Computed values

Crystal, Symmetry, Case, Method, Theoretical E_g^dir [eV]
Ba₂ZnAsSb(010) surface, No. 11, slab thickness = 11.5 Å, r2SCAN meta-GGA, 0.963